[TPSS] MoO3 (molybdenum trioxide), isolated sheet, +0.8% biaxial strain in its plane: E_vac − E_CBM = 6.5 eV
[PBE+D3(BJ)] ordered CaMg1.75Zn0.25 (Amm2), +2% biaxial strain in the (001) plane, other dimensions held: mean density of states in a window of roughly ±0.4 eV centred on EF = 0.674 states/eV per atom
[PBE] Ba2 O6 Ti1 Zr1 (Amm2), -0.5% uniaxial strain along [100]: a-axis length = 8.127 angstrom, b = 5.942 angstrom, unit-cell parameter c = 5.989 angstrom, ρ_calc = 5.853 g/cm³, average nearest-neighbor distance ⟨dNN⟩ = 2.141 angstrom, shortest bond length from Ti to its first coordination sphere = 1.841 angstrom
[PBE] In4 P4 Pb1 Si1 (Amm2) (remark: doubtful: it includes the strain energy of another functional's geometry): enthalpy of formation = 0.1 eV atom⁻¹
[GLLB-SC] Mg2Hg2Se3Te (Cm) (remark: doubtful): hole effective mass (harmonic mean over directions) = 0.333 mₑ
[MACE-MPA-0+D3(BJ) (machine-learned potential)] Hf1 O8 Si2 Ti1 (P2): cell volume per atom = 11 Å^3/atom
[HSE06@PBE] Y3GeN3O2 (Fmm2), +1.5% biaxial strain in the (001) plane: calculated minimum direct band gap = 3.769 eV
[PBE+D3(BJ)] In4 S2 Se1 Te1 (P3m1), +1% biaxial strain in the (0001) plane: strain energy = 1.244 meV per atom, ⟨σ∥⟩ (tension positive) = 0.678 GPa